Calculated properties

At the MACE-MPA-0+D3(BJ) (machine-learned potential) level, Bi2Sb4Te9 [Cm] (remark: without LO-TO splitting) shows an ω<sub>max</sub>(Γ) of 171 cm-1.

At the PET-OMAD-S (machine-learned potential) level, Hf<sub>2</sub>TiC<sub>3</sub> [P-3m1] (remark: without LO-TO splitting) shows an ω<sub>max</sub>(Γ) of 668 cm-1.

At the DFT-LDA level, CoNiGeSi [P4mm] (remark: without LO-TO splitting) shows an ω<sub>max</sub>(Γ) of 383 cm-1.

According to EAM (force field), Ti<sub>2</sub>Mo<sub>5</sub> [C2/m] (remark: without LO-TO splitting) has an ω<sub>max</sub>(Γ) of 308 cm-1.

According to PET-OMAD-S (machine-learned potential), ordered CsCl<sub>0.5</sub>Br<sub>0.5</sub> [R-3m] (remark: without LO-TO splitting) has an ω<sub>max</sub>(Γ) of 112 cm-1.

At the PET-OMat-S (machine-learned potential) level, Ga<sub>2</sub>AlAsSb<sub>2</sub> [P3m1] (remark: without LO-TO splitting) shows an ω<sub>max</sub>(Γ) of 343 cm-1.

At the DFT (PBE) level, LiAg<sub>3</sub>Cl<sub>4</sub> [C2/m] (remark: without LO-TO splitting) shows an ω<sub>max</sub>(Γ) of 205 cm-1.

According to DFT (PBE), Bi2Sb2Se3Te3 [Cm] (remark: without LO-TO splitting) has an ω<sub>max</sub>(Γ) of 170 cm-1.

At the EAM (force field) level, Ni<sub>2</sub>Al<sub>5</sub> [R-3m] (remark: without LO-TO splitting) shows an ω<sub>max</sub>(Γ) of 350 cm-1.

At the PET-OMat-S (machine-learned potential) level, TaNbAsP [Imm2] (remark: without LO-TO splitting) shows an ω<sub>max</sub>(Γ) of 367 cm-1.

According to PET-MAD-S 1.6 (machine-learned potential), LaYSi [I4/mmm] (remark: without LO-TO splitting) has an ω<sub>max</sub>(Γ) of 249 cm-1.

At the rigid-ion Morse (force field) level, Li<sub>2</sub>ZnGeO<sub>4</sub> [C2/m] (remark: without LO-TO splitting) shows an ω<sub>max</sub>(Γ) of 820 cm-1.

At the PET-MAD-S 1.6 (machine-learned potential) level, Si<sub>3</sub>Ge<sub>2</sub>Sn [Imm2] (remark: without LO-TO splitting) shows an ω<sub>max</sub>(Γ) of 462 cm-1.

According to rev-vdW-DF2, a nanosheet of BP [P6<sub>3</sub>/mmc] (1L) (remark: without LO-TO splitting) has an ω<sub>max</sub>(Γ) of 958 cm-1.

At the MACE-MPA-0 (machine-learned potential) level, InCu<sub>3</sub>O<sub>2</sub> [R-3m] (remark: without LO-TO splitting) shows an ω<sub>max</sub>(Γ) of 610 cm-1.

According to rev-vdW-DF2, GeSb2Se4 [R3m] (remark: without LO-TO splitting) has an ω<sub>max</sub>(Γ) of 205 cm-1.